## CaAg2GeSi (No. 107)
r²SCAN-L results
D(E) averaged from about 0.2 eV below to about 0.2 eV above E_F: 0.281 states/eV per atom

## Ca2BiSbO6 (No. 146), hafnium atom occupying a bismuth lattice site (HfBi), 1-in-4 replacement
vdW-DF results
remark: doubtful: it includes the strain energy of another functional's geometry
substitution energy: -6.03 eV

## MgPt2Zn2Ga2 (No. 166)
SevenNet-0 (machine-learned potential) results
elastic tensor component C44: 6.07 GPa
polycrystalline Poisson's ratio ν (Hill average): 0.452
polycrystalline longitudinal sound velocity: 3.158 km s⁻¹
transverse acoustic velocity v_T in polycrystalline form: 0.931 km s⁻¹
elastic Debye temperature θ_D: 124.5 K

## MgCdZn3Te5, slab model of the (010) surface, film thickness ~9 Å, plane indexed on the ordered lattice, O replacing the outermost Te atoms
HSE results
E_vac − E_VBM: 5.75 eV

## Hf2Sn2S3Se5 (No. 156), bromine atom occupying a selenium lattice site (BrSe) (site 3 of 5), 1-in-15 replacement
LDA results
remark: doubtful
total spin moment m_s of the cell: 0.408 Bohr magnetons
max. atomic spin moment m_s: 0.071 Bohr magnetons

## Ag4CuAuV2Te8 (I-4m2)
rSCAN results
remark: doubtful: it includes the strain energy of another functional's geometry
formation energy: -0.23 eV/atom

## Ta2NbMo5 (No. 139), (100) surface, d_slab = 11.2 Å
r²SCAN results
mean nearest-neighbour (NN) spacing: 2.715 Å
film thickness (nucleus to nucleus): 9.016 Å
minimum atomic pair distance r_min: 2.640 Å

## LaRuZn (No. 189), (10-10) surface, d_slab = 18.0 Å
MS-B86bl results
work function: 2.66 eV

## Ba4GaFeSe2 (No. 6)
HSE results
max. atomic spin moment m_s: 3.113 Bohr magnetons

## AsSeCl (C2/m), sheet, 2 layers
rVV10 results
conduction-band effective mass: 0.25 m_e

## MgScNO (No. 123)
LDA results
calculated largest energy gap near the Fermi level: 0.756 eV
calculated ε(lowest unoccupied) − ε(highest occupied): 0.756 eV

## Sr3NiAu (C2/m), (110) surface, 12.0 Å film
r²SCAN+rVV10 results
specific surface energy: 0.76 J m-2

## Rh2Pt7 (No. 162), (10-10) surface, d_slab = 8.2 Å
GGA-PBEsol results
work function: 5.24 eV

## CdI2, silver atom occupying a cadmium lattice site (AgCd) in a sheet, 1-in-12 replacement
HSE03 results
electron affinity: 6.34 eV

## Sc3Ir2CoSn3 (No. 189), zirconium atom occupying a scandium lattice site (ZrSc), 1-in-9 replacement
HSE03 results
D(E) averaged from about 0.4 eV below to about 0.4 eV above E_F: 0.255 states/eV per atom
spin polarization near the Fermi level: -13.97 %
total spin moment m_s of the cell: 1.768 Bohr magnetons
max. atomic spin moment m_s: 1.075 Bohr magnetons

## LiCaAs (Pnma), (001) surface, 3.9 Å film
GGA-PBEsol results
E_vac − E_VBM: 2.73 eV

## Mn2Fe4CoNiPd4 (No. 25)
HSE results
D(E) averaged from about 0.4 eV below to about 0.4 eV above E_F: 0.358 states/eV per atom
spin polarization near the Fermi level: -45.15 %
max. atomic spin moment m_s: 4.072 Bohr magnetons

## Ti2IrRh9 (No. 123), neutral vacant rhodium site (VRh) (site 4 of 4), 48 atoms per supercell, pure elements as reference
MACE-MPA-0 (machine-learned potential) results
formation enthalpy: 2.16 eV

## AlAsO4 (No. 4), (100) surface, d_slab = 13.3 Å
AM05 results
remark: doubtful: it includes the strain energy of another functional's geometry
specific surface energy: 1.72 J m-2

## InAl4P4As (R3m), (11-20) surface, 5.9 Å film
HSE results
electron affinity: 4.81 eV

## Nb14VPt (No. 123), molybdenum atom occupying a niobium lattice site (Mo(Nb)) (site 1 of 5), 1-in-28 replacement
HSE results
D(E) averaged from about 0.4 eV below to about 0.4 eV above E_F: 0.866 states/eV per atom

## HfPt2, slab model of the (101) surface, ~13 Å slab cut parallel to the {301} planes of the tetragonal parent structure
optB88-vdW results
work function: 5.13 eV

## SrPdNiSb2 (P4/nmm), (100) surface, 9.0 Å film
r²SCAN results
specific surface energy: 0.69 J m-2

## NiSn2 (No. 225)
r²SCAN results
a: 6.226 Å